Computed values

Ga7InN8 (Cm, monoclinic), interstitial hydrogen atom (H_{i}) / r²SCAN with HSE06 band edges / transition level above valence band (+1/-1) 2.52 eV / transition level below conduction band (+1/-1) 0.17 eV
As2Hf2IrRh (Pm, monoclinic), nitrogen-for-arsenic substitution (N_{As}), site 1b at 0.12 0.5 0.88 / r²SCAN with HSE06 band edges / transition level above valence band (0/-1) 0.21 eV / transition level below conduction band (0/-1) 0.35 eV
Al5C3N (P63mc, hexagonal), silicon-for-nitrogen substitution (Si_{N}) / r²SCAN with HSE06 band edges (remark: further charges may be stable) / transition level above valence band (0/-1) 0.28 eV / transition level below conduction band (0/-1) 1.35 eV
As3In4P (P-43m, cubic), magnesium-for-indium substitution (Mg_{In}) / DD-RSH-CAM / transition level above valence band (0/-1) 0.03 eV / transition level below conduction band (0/-1) 0.69 eV
CuGaOS (P21/c, monoclinic), fluorine-for-sulfur substitution (F_{S}) / r²SCAN with HSE06 band edges / transition level above valence band (+1/-1) 1.02 eV / transition level below conduction band (+1/-1) 0.32 eV
tungsten dichloride dioxide (Pmc21, orthorhombic), interstitial hydrogen atom (H_{i}) / DD-RSH-CAM (remark: further charges may be stable) / transition level above valence band (+1/0) 3.02 eV / transition level below conduction band (+1/0) 1.61 eV
Sr2AlGeP (P21/m), N on Ge's site / HSE (remark: further charges may be stable) / transition level above valence band (+1/-1) 0.59 eV / transition level below conduction band (+1/-1) 0.10 eV
Te (R-3), F on Te's site / HSE / transition level above valence band (+1/-1) 0.18 eV / transition level below conduction band (+1/-1) 0.71 eV